one silicon atom on free-standing single-layer hexagonal BN containing a single boron vacancy, where the atom lands | HSE06-D3(BJ) on r2SCAN+rVV10 geometries | net magnetic moment: 1 Bohr magnetons | computed HOMO–LUMO gap at the Γ point in a periodic sheet of 71 atoms: 2.90 eV
Ga-terminated GaAs(001) capped with Al2O3, As atom (bonded to 3 Ga at 2.37 to 2.46 Å and 1 Mg at 2.50 Å; bonded to the added Mg; 2.2 Å into the GaAs from the interface) at a Ga dangling bond (backed by two As and one O) with Mg in place of the Ga (charge 0; at the interface) in a stack | HSE06 (remark: one small model of the interface; includes a wider rearrangement of the stack; atoms move off their sites; the defect has rebonded away from its first site) | IAO-derived net atomic charge q(As) in the ground state: -0.47 e
amorphous HfO2/amorphous InGaZnO4 heterostructure, O atom (bonded to 1 H at 0.97 Å, 2 Zn at 1.96 to 2.05 Å and 1 Ga at 2.09 Å; bonded to the added H; 1.1 Å into the amorphous InGaZnO4 from the interface) at interstitial H (charge +1; 1.0 Å into the amorphous InGaZnO4 from the interface) in a stack | HSE06 (remark: one small model of the interface) | IAO-derived net atomic charge q(O) in the ground state: -0.95 e
Zr (space group P63/mmc, no. 194), vacancy-assisted hafnium migration, occupying the Zr lattice site, associated with a missing Zr atom | RPBE on r2SCAN geometries (remark: not checked against measurements) | activation energy for migration within the (001) plane: 0.85 eV | upper bound on the 3D migration barrier: 0.93 eV | peak energy of the highest impurity–vacancy exchange step, measured from the most strongly bound impurity–vacancy pair: 0.85 eV | binding energy of the solute–vacancy pair (positive values mean binding): 0.01 eV
amorphous InZnO_x (In/Zn = 1/1), O atom (bonded to 4 In; 3.51 Å from the defect) at interstitial H (charge +1; as a hydroxyl; nearest metals In at 2.6 Å, In at 2.7 Å, In at 2.8 Å, Zn at 3.0 Å and In at 3.1 Å) | r2SCAN (remark: such values missed their lab check; a learned potential made the glass) | ¹⁷O quadrupole coupling constant (C_Q): -1.49 MHz | EFG asymmetry parameter η: 0.79
Ge(111) surface with each topmost Ge atom bonded to one Br atom, etch step (*Ge)3GeBr + HF(g) → (*Ge)2GeBrF + *GeH (HF breaking the Ge-Ge back bond), computational cell spanning 1.25 nm² in the surface plane | rev-vdW-DF2//r2SCAN+rVV10 (remark: r2SCAN+rVV10 missed its lab check on barriers; a higher saddle may lie on the way; other bonds change too) | activation barrier relative to the adsorbed reactants: 2.50 eV | TS energy relative to isolated reactants: 2.33 eV | overall reaction barrier, taken as the greatest climb from any state to one after it: 2.50 eV
α-cristobalite SiO2(101) with 4.9 single silanols per nm², reaction O-Ta(NMe2)4* + H2S → O-Ta(NMe2)3(SH)* + HNMe2 (co-reactant's ligand exchange; following O-H* + Ta(NMe2)5 → O-Ta(NMe2)4* + HNMe2; the grafted Ta is bonded to one O of the surface), 1.63 nm² cell | transition-state theory on HSE06-D3(BJ)//r2SCAN+rVV10 with a ωB97M-V cluster correction (remark: r2SCAN+rVV10 missed its lab check on barriers; a lower path may exist) | lg(k/s⁻¹) for passage over the barrier from the adsorbed state at 300 °C: 9.5 | lg(k/s⁻¹) for passage over the barrier from the adsorbed state at 400 °C: 9.7
CH3CH(CH3)OH adsorbed on Rh(111) precovered with 3.0 CH2CHCH2 per nm², 1.01 nm² cell | rev-vdW-DF2 (remark: this method missed its lab check on clean surfaces; it binds differently on the clean surface) | adsorption energy penalty vs. the clean surface (positive = weaker binding): 0.15 eV
amorphous multicomponent oxide with In, Ga and Zn cations in a mole ratio of 3:1:2, 18 O atoms (those within 4 Å of the defect) at an O vacancy with one H 3.3 Å away (charge -1; as H on metal; the missing O was bonded to 3 In and 1 Zn; the metals nearest to the vacant site are In at 1.7 Å, In at 2.1 Å, In at 2.5 Å, In at 2.7 Å and Zn at 3.7 Å) | r2SCAN (remark: not checked against measurements; a learned potential made the glass; it may ionize in a larger cell; metals trap two of the electrons, and in HSE06 such forms are almost never as stable as charge +1; without the cell's charged background, about 0.2 eV higher per unit of positive charge) | mean initial-state ΔEB(O 1s) relative to the same atoms with no defect: 0.02 eV
amorphous multicomponent oxide with In, Ga and Zn cations in a mole ratio of 2:1:2, O atom (bonded to 1 In, 1 Ga and 2 Zn; 3.94 Å from the defect) at interstitial H (charge -1; as a hydroxyl; nearest metals Zn at 2.5 Å, In at 2.7 Å, In at 2.8 Å, In at 3.0 Å and Zn at 3.1 Å) | HSE06 on r2SCAN geometries (remark: such values missed their lab check; a learned potential made the glass; metals trap two of the electrons, and in HSE06 such forms are almost never as stable as charge +1; includes a lasting rearrangement of the glass) | ¹⁷O quadrupole coupling constant (C_Q): 1.64 MHz
Ta(CH3)3Cl2 + GeH4 → TaH(CH3)2Cl2 + GeH3CH3 (gas-phase ligand exchange) | ωB97M-V//ωB97X-D3(BJ) (remark: not checked against measurements) | reaction enthalpy ΔHr (298 K): 9.7 kJ mol⁻¹ | ΔGr at 1 bar and 100 °C: 1.5 kJ mol⁻¹ | ΔGr at 1 bar and 200 °C: -1.1 kJ mol⁻¹ | ΔGr at 1 bar and 300 °C: -3.7 kJ mol⁻¹ | ΔGr at 1 bar and 400 °C: -6.4 kJ mol⁻¹
polar orthorhombic (Pca21) ZrO2 with Al on 3.12% of the cation sites and H on 1.56% of the anion sites, zero external stress, one Zr31AlO63H SQS supercell, one domain, index 1 for the long axis and 3 for the polar axis, pointing along P relative to fluorite | r2SCAN (remark: not checked against measurements) | piezo coefficient d33: -2.4 pm/V | piezo coefficient d31: -4.2 pm/V | piezo coefficient d32: -2.9 pm/V | piezo coefficient d15: -4.3 pm/V | piezo coefficient d24: 8.9 pm/V | effective thin-film piezoelectric constant d33,f, clamped in plane, along c: -4.44 pm/V